Simulation summary

Formula & Symmetry & Method & B_0 [GPa] \\
\hline
BaLa4Y3Sb3Te5 & #123 & r²SCAN+rVV10 & 56 \\